r²SCAN gives the Ag2GeS2Te (100) surface in Imm2 (thickness t = 6.2 Å) an ionisation energy of 5.42 eV.
r²SCAN predicts that the point defect Ag_{Hg} in CdHgTe2 in P3m1 (substitution level 1/9) has a theoretical largest Eg near the Fermi energy of 0.268 eV and a theoretical electronic gap between occupied and empty levels of 0.000 eV.